ordered In0.25Al0.75Te0.25Se0.75 (Cm); r2SCAN+D3(BJ); average volume per atom: 27.7 Å³ per atom
HfTiRuPtSb2 (Cc); GGA-PBEsol; average volume per atom: 19.8 Å³ per atom